First-principles data

formula & symmetry & theory & result \\
\hline
CsCmW₂O₈ & C2/c & r²SCAN shifted to the HSE06 gap & direct absorption onset at α = 1 μm⁻¹ 5.06 eV; computed energy difference ΔE (absorption onset minus band gap) 0.02 eV; direct absorption onset at α = 10 μm⁻¹ 5.32 eV; direct optical absorption coefficient α at λ = 589 nm 0.00 per μm; ideal solar cell efficiency for a 0.5 μm thick absorber with direct absorption only 0.0 % \\
CuTaNbTe₄ & Pm & r²SCAN & bare intraband plasma frequency ħω_p 2.16 eV; smallest principal value of unscreened ħω_p 1.34 eV; lowest plasmon energy 18.15 eV; solar energy absorption of an opaque layer 60 %; light transmittance τv of a 10 nm layer 41 %; bandwidth of hyperbolic dispersion 0.00 eV \\